chalcopyrite GaAlAs₂ [I-42d], interstitial H atom, under the most favorable growth conditions for the defect by r²SCAN with HSE06 band edges => defect formation energy with E_F halfway between the VBM and CBM 1.91 eV
Er1 K1 Te2 (10-11) surface [R-3m], half a layer of K termination above Te by r²SCAN+rVV10 => displacement of surface potassium atoms away from the middle of the slab 0.06 Å
Cu3In2GaSe6 [C2], interstitial H by HSE06 hybrid DFT (remark: further charges may be stable) => transition level (-1/+1) above E_v 0.92 eV, transition level (-1/+1) below E_c 0.03 eV
Hg2GeSiAs4 [I-4], Ge vacancy, in the growth that favours it most by r²SCAN+rVV10 with HSE06 band edges => defect formation energy with E_F halfway between the VBM and CBM 1.19 eV
Bi6 O12 W1 [R-3], substitutional N on the O site, 18f (0.04, 0.17, 0.88), growth conditions giving the lowest defect formation energy by r²SCAN+rVV10 with HSE06 band edges => formation energy E_f of the defect with charge +3 for a Fermi level at the top of the valence band 0.33 eV, formation energy E_f of the defect with charge +2 for a Fermi level at the top of the valence band 1.21 eV, formation energy E_f of the defect with charge 0 for a Fermi level at the top of the valence band 3.40 eV, formation energy E_f of the defect with charge -1 for a Fermi level at the top of the valence band 4.04 eV
Al1 F5 Sr1 [P2₁/c], interstitial F by HSE06 hybrid DFT => donor level (0/+1) above E_v 0.40 eV, donor level (0/+1) below E_c 9.42 eV, acceptor level (-1/0) above E_v 2.93 eV, acceptor level (-1/0) below E_c 6.89 eV
GeSiO4 [P3121], (01-11) surface, ending in half a plane of GeO2 over GeO2 and Si, from the bulk band edges by HSE06 hybrid DFT => E_vac − E_VBM 9.15 eV
Sc₀.₅Pb₀.₅Se [Fm-3m], random-alloy phase by r²SCAN+rVV10 (remark: The cell didn't keep the structure that is given, since its atoms moved up to 2.3 Å from their sites and it was strained by 11%, so its values are those of a distorted form) => E_f -1.22 eV atom⁻¹
Mn1 Se6 Sn5 (001) surface [C2/m], half a layer of Sn termination above Se by r²SCAN+rVV10 => displacement of surface tin atoms away from the middle of the slab -0.29 Å
Zr6N [P-31m], (0001) surface, ending in 3 Zr over N by r2SCAN meta-GGA => half the trace of the surface stress tensor (tensile positive) 1.7 N/m
K3 Pa1 S6 Sn2 [C2/m] by r²SCAN+rVV10 with HSE06 band edges => p-type Fermi-level pinning energy relative to the valence band maximum 0.28 eV, E_C − E_F at the n-type dopability limit 1.04 eV
rock-salt HfN, isolated Mn impurity by r2SCAN meta-GGA (remark: it replaces Hf) => enthalpy of solution at saturation 0.89 eV, relaxation volume ΔV_rel -1.1 Å³ per solute atom, solute magnetic moment 4.0 Bohr magnetons
Bi3SbSe3 [P21/m], (001) surface, ending in SbSe over 2 Bi, from the bulk band edges by HSE06 hybrid DFT => E_vac − E_VBM 4.92 eV
H6 Mg2 Na2 Ni1 (101) surface [Pnma], Na termination above 2 H (out of NaH₂), Na, Na (out of NaH₂) and NaH₃ by r2SCAN meta-GGA => lowest empty surface level below the bottom of the conduction band 0.22 eV, half the trace of the surface stress tensor (tensile positive) 0.0 N/m
2H-MoSeS, antisite Se on the Mo sublattice by r²SCAN+rVV10 with HSE06 band edges (remark: further charges may be stable) => acceptor level (-1/0) above E_v 0.71 eV, acceptor level (-1/0) below E_c 0.65 eV, double acceptor level (-2/-1) above E_v 1.27 eV, double acceptor level (-2/-1) below E_c 0.09 eV
cubic perovskite BaZrO₃, interstitial O by HSE06 hybrid DFT (remark: further charges may be stable) => transition level (-2/0) above E_v 2.64 eV, transition level (-2/0) below E_c 2.05 eV